Crystal & Symmetry & Method & Remark & Mixing energy relative to Cu$_3$In and Ni$_3$In in the P63/mmc structure [meV atom⁻¹] \\
\hline
CuNi$_2$In & Cmcm & AM05 & doubtful: it includes the strain energy of another functional's geometry & -27.72 \\